compound	symmetry	system	method	remark	result
MgZnSe2	P3m1	-	DFT (PBE)	-	hole mass (harmonic mean over directions) 0.383 m_e
CdB2ZrO6	No. 148	-	DFT (PBE)	-	hole mass (harmonic mean over directions) 1.242 m_e
CdPbSe2	No. 31	-	rSCAN	-	hole mass (harmonic mean over directions) 0.553 m_e
Cd3HgS4	P3m1	-2% uniaxial strain along [11-20]	DFT (PBEsol)	-	hole mass (harmonic mean over directions) 0.203 m_e; energy relative to the unstrained cell 1.657 meV/atom; uniaxial stress, positive in tension -0.977 GPa
Sr2GaSbO6	Fm-3m	+1% biaxial strain in the (110) plane	DFT (PBEsol)	doubtful	hole mass (harmonic mean over directions) 0.964 m_e
NaCa2Ta3O10	P4/mmm	-	PW91	doubtful	hole mass (harmonic mean over directions) 2.232 m_e
AlNaTe2	No. 140	+4.5% uniaxial strain along [100], other dimensions held	DFT (PBE)	-	hole mass (harmonic mean over directions) 0.822 m_e; energy relative to the unstrained cell 3.897 meV/atom; uniaxial stress, positive in tension 0.840 GPa
Pb5STe4	No. 139	+2.25% shear strain between [001] and [100]	DFT (PBE)	-	hole mass (harmonic mean over directions) 0.132 m_e; energy relative to the unstrained cell 0.719 meV/atom; shear stress 0.305 GPa
Cu7AuO4	No. 12	-	revTPSS	-	hole mass (harmonic mean over directions) 0.503 m_e
MoSeTe	R3m	-	rev-vdW-DF2	-	hole mass (harmonic mean over directions) 1.156 m_e
alpha-NaOH	No. 63	-0.5% uniaxial strain along [100]	WC	doubtful	hole mass (harmonic mean over directions) 1.402 m_e
W4STe7	No. 6	-	DFT-LDA	-	hole mass (harmonic mean over directions) 1.311 m_e
Sn3Ge5S4Se4	-	free-standing 2D crystal, +2% biaxial strain in its plane	DFT (PBEsol)	-	hole mass (harmonic mean over directions) 0.270 m_e; energy relative to the unstrained cell 5.292 meV/atom; mean in-plane stress, positive in tension 2.091 N/m
Al3Ga4ScN8	No. 6	-	r2SCAN meta-GGA	-	hole mass (harmonic mean over directions) 0.758 m_e
SnSiO4	P-3m1	-	r2SCAN meta-GGA	doubtful	hole mass (harmonic mean over directions) 2.329 m_e
GaYAs2	P3m1	-	DFT (PBE)	doubtful: the gap is so narrow that the bands may be inverted	hole mass (harmonic mean over directions) 1.703 m_e
Zr3Hf2O10	No. 139	+3.6% biaxial strain in the (001) plane	DFT (PBEsol)	-	hole mass (harmonic mean over directions) 0.697 m_e; energy relative to the unstrained cell 50.38 meV/atom; mean in-plane stress, positive in tension 20.12 GPa
Bi2LiNaO6	No. 146	-	DFT (PBEsol)	doubtful	hole mass (harmonic mean over directions) 5.138 m_e
Al2GaPAs2	No. 156	+1.5% uniaxial strain along [0001]	DFT-LDA	-	hole mass (harmonic mean over directions) 0.156 m_e
Al2GaIn2P5	No. 8	-3% biaxial strain in the (001) plane, other dimensions held	DFT (PBE)	-	hole mass (harmonic mean over directions) 0.269 m_e; energy relative to the unstrained cell 23.23 meV/atom; mean in-plane stress, positive in tension -5.728 GPa
AlIn2N3	No. 44	-	DFT (PBEsol)	doubtful	hole mass (harmonic mean over directions) 0.210 m_e
Ge2ZrTiO6	No. 99	-	LAK	-	hole mass (harmonic mean over directions) 0.666 m_e
Pb6S5Se	No. 164	+3% biaxial strain in the (0001) plane	revPBE	-	hole mass (harmonic mean over directions) 0.167 m_e
Zr2CaPbO6	No. 123	-	optB88-vdW	doubtful	hole mass (harmonic mean over directions) 1.886 m_e
Mg6ZnS7	R-3m	+2% uniaxial strain along [0001], other dimensions held	r2SCAN+D3(BJ)	-	hole mass (harmonic mean over directions) 0.994 m_e
SrCaTi2O6	I-42m	-	DFT (PBE)	doubtful	hole mass (harmonic mean over directions) 1.869 m_e
Hg3Cu6As4S12	No. 146	-2% uniaxial strain along [0001]	DFT (PBEsol)	-	hole mass (harmonic mean over directions) 0.214 m_e; energy relative to the unstrained cell 2.134 meV/atom; uniaxial stress, positive in tension -1.701 GPa
AlInSb2	No. 115	-1% biaxial strain in the (110) plane	revPBE	-	hole mass (harmonic mean over directions) 0.097 m_e
WO2Cl2	Pmc21	-2% uniaxial strain along [100]	rev-vdW-DF2	doubtful	hole mass (harmonic mean over directions) 1.612 m_e
YSeH	No. 187	+1.5% biaxial strain in the (0001) plane, other dimensions held	revPBE	-	hole mass (harmonic mean over directions) 0.226 m_e; energy relative to the unstrained cell 4.063 meV/atom; mean in-plane stress, positive in tension 2.897 GPa
Sn2HfGeO8	No. 35	-3% uniaxial strain along [100]	DFT-LDA	-	hole mass (harmonic mean over directions) 1.543 m_e; energy relative to the unstrained cell 11.98 meV/atom; uniaxial stress, positive in tension -11.06 GPa
TiZnLi2H8	No. 2	-	mBJ	-	hole mass (harmonic mean over directions) 2.108 m_e